{"compound": "cubic diamond (C)", "system": "Cd substitutional (Cd_C), net magnetization 1 μB (q = -1), 0 μB (q = -2)", "method": "HISS", "remark": "this method missed its lab check", "(-/2-) double acceptor level above the valence band [eV]": 3.83, "(-/2-) double acceptor level below the conduction band [eV]": 2.19}
{"compound": "monoclinic HfO2", "space_group": "P21/c", "system": "F on O's site next to Sc on Hf's site, in its lowest form at each charge", "method": "DD-r2SCAN", "remark": "not checked against measurements", "acceptor ionization energy (0/-) [eV]": 6.23, "rate of change with pressure of ET − EV for the (0/-1) level [meV/GPa]": 24, "pressure coefficient of the depth of the (0/-1) charge transition level below the conduction band edge [meV/GPa]": -16}
{"compound": "hexagonal GaN", "system": "Sn–Li defect pair (Sn_Ga–Li_Ga), lowest-energy configuration for each charge state", "method": "DFT (r2SCAN)", "remark": "the spin is unsure; one charge would lose its carrier to a band; not checked against measurements", "(+/0) donor level above the valence band [eV]": -0.02, "rate of change with pressure of ET − EV for the (+1/0) level [meV/GPa]": -2, "pressure coefficient of the depth of the (+1/0) charge transition level below the conduction band edge [meV/GPa]": 38}
{"compound": "bixbyite In2O3", "space_group": "Ia-3", "system": "In-site Co (Co_In), on In bonded to 6 O at 2.18 Å on average, magnetization 1 μB per cell at charge +1 and 2 μB per cell at charge 0, not the lowest-energy form at charge 0", "method": "DFT (r2SCAN)", "remark": "a lower electronic state was found; this method missed its lab check", "(+/0) donor level above the valence band [eV]": 1.17, "donor ionization energy (+/0) [eV]": 0.50}